DFT results

| Crystal | Space group | Theory | Remark | ω_max(Γ) [1/cm] |
|---|---|---|---|---|
| cubic VRh | Pm3̄m | HSE06 | without LO-TO splitting | 187 |
| Mg3ZnSi2O8 | P-3m1 | PBEsol | without LO-TO splitting | 960 |
| trigonal LaHfSbO₆ | P312 | PBEsol | without LO-TO splitting | 643 |
| LaOsH6 | R-3m | PBEsol | without LO-TO splitting | 1958 |
| tetragonal SnSi₆C | P4̄2m | BLYP | without LO-TO splitting | 503 |
| monoclinic PbMn₂I₆ | C2/m | r²SCAN+rVV10 | without LO-TO splitting | 165 |
| orthorhombic HfIrPtAu | Pmmm | PBEsol | without LO-TO splitting | 173 |
| A15 Nb₃Au | - | r2SCAN | without LO-TO splitting | 213 |
| tetragonal Na₅PS | P4/mmm | PBEsol | without LO-TO splitting | 237 |
| α-AuO₂F₆ | - | r²SCAN+D3(BJ) | without LO-TO splitting | 1814 |
| rhombohedral Ba₃As₂O₈ | R3̄m | r2SCAN | without LO-TO splitting | 837 |
| LuCdPO | R-3m | r2SCAN | without LO-TO splitting | 499 |